orthorhombic B₃N₂P [C222], V(P)[0] defect, supercell size: 72 atoms by TASK -> calculated widest gap near the Fermi level 1.141 eV, calculated gap between filled and empty levels 0.611 eV
RuSnSe, (010) film, thickness t ≈ 9 Å (ordered-cell indices) by HSE06 -> density of states within about 0.2 eV of the Fermi level 0.396 states/eV per atom